Simulation summary

amorphous SiO2 with 4.1×10¹⁴ OH/cm², reaction O-H* + MoCl5 → O-MoCl4* + HCl at a full inhibitor layer of CF3COOH (bound by CF3COOH + OH* → C2O2F3* + H2O; 3.4 per nm²), less one molecule per cell,, surface cell area 1.45 nm² by rev-vdW-DF2//r2SCAN+rVV10 (remark: not checked against measurements; one patch of a glass that a learned potential made; the slab has a lower form) → apparent barrier (transition state vs. separated reactants) 0.53 eV, activation energy E_a referenced to the adsorbed state 1.11 eV, ΔE_TS = E_TS(with inhibitor) − E_TS(without inhibitor), best site on each surface 0.84 eV, reaction energy from the separated reactants to the adsorbed products 0.21 eV, overall reaction energy, separated reactants to separated products 0.09 eV